DFT results

LaCrTeO₆ (space group P312) was studied in r²SCAN, where its magnetic polarization (J = μ_0M) from r2SCAN equals 0.00 T. CsMnReCl₇ (space group P3m1) was studied in r²SCAN, where its magnetic polarization (J = μ_0M) from r2SCAN equals 0.00 T. Within r²SCAN, NaMnWBr₆ (space group P312) is found to have a magnetic polarization (J = μ_0M) from r2SCAN of 0.09 T. Within r²SCAN, Rb₂ReBr₆ (space group Fm3̄m) is found to have a magnetic polarization (J = μ_0M) from r2SCAN of 0.00 T.